ZrClBr₂ (space group Cmcm, orthorhombic) | SCAN+rVV10 | ΔHf: -1.9 eV per atom
Pd2Au3In2 (space group C2/m) | DFT (r2SCAN) | ΔHf: -0.3 eV per atom
Mg₃CuAl₃Ge₂ (space group P-62m, hexagonal) | DFT (PBEsol) | ΔHf: -0.2 eV per atom
CaNiGe (space group P4/nmm) | DFT (r2SCAN) | ΔHf: -0.6 eV per atom
Pb₃SnSe₄ (space group Cmmm, orthorhombic) | DFT (r2SCAN) | ΔHf: -0.6 eV per atom
Zn₃Cd₃S₂SeTe₃ (space group Cm, monoclinic) | hybrid DFT (HSE06) | ΔHf: -0.7 eV per atom
Zr₂IrCo (space group Cmcm, orthorhombic) | rVV10 (remark: doubtful: it includes the strain energy of another functional's geometry) | ΔHf: -0.6 eV per atom
Sr2Pd4P3 (space group I-4m2) | DFT (PBEsol) | ΔHf: -0.9 eV per atom
Ti₃Bi (space group I4/mcm, tetragonal) | r2SCAN+D3(BJ)+SOC (remark: doubtful: it includes the strain energy of another functional's geometry) | ΔHf: -0.1 eV per atom
MgPtCuIn (space group F-43m, cubic) | DFT-LDA (remark: doubtful: it includes the strain energy of another functional's geometry) | ΔHf: -0.4 eV per atom
MoIr₅ (space group C2/m, monoclinic) | DFT (PBEsol) | ΔHf: -0.2 eV per atom
CmCl₃ (space group P6₃/m, hexagonal) | MS0 | ΔHf: -2.3 eV per atom
Ba₃Ga₂Si₄ (space group C2/m, monoclinic) | PET-OMat-S (machine-learned potential) | ΔHf: -0.4 eV per atom
GdYPd₆In (space group P3m1, trigonal) | DFT (r2SCAN) | ΔHf: -0.8 eV per atom
ZnSnSCl₂ (space group Cmcm, orthorhombic) | rev-vdW-DF2 | ΔHf: -1.0 eV per atom
Mg₃ZnGe₂Si₂O₁₂ (space group P1, triclinic) | vdW-DF-C09 (remark: doubtful: it includes the strain energy of another functional's geometry) | ΔHf: -2.5 eV per atom
SiGeS₂Se₂ (space group P2₁, monoclinic) | r2SCAN+D3(BJ) | ΔHf: -0.5 eV per atom
Sr₂Ag₄TeS₃ (space group Amm2, orthorhombic) | BEEF-vdW | ΔHf: -0.8 eV per atom
In₄GaP₂As₃ (space group C2, monoclinic) | DFT (r2SCAN) | ΔHf: -0.4 eV per atom
Zr2Ru3NiSi3 (space group Amm2) | DFT (r2SCAN) | ΔHf: -0.7 eV per atom
FrTl2Cl3 (space group I4/mmm) | hybrid DFT (HSE06) | ΔHf: -1.4 eV per atom
NbCoTe₂ (space group Cmce, orthorhombic), nanosheet, 1 layer | r2SCAN+D3(BJ) | ΔHf: -0.3 eV per atom
Pd₂Pt₃Te (space group C2/m, monoclinic) | optB88-vdW (remark: doubtful: it includes the strain energy of another functional's geometry) | ΔHf: 0.0 eV per atom
Li₈Be₄SnGe₃ (space group P-43m, cubic) | TM | ΔHf: -0.2 eV per atom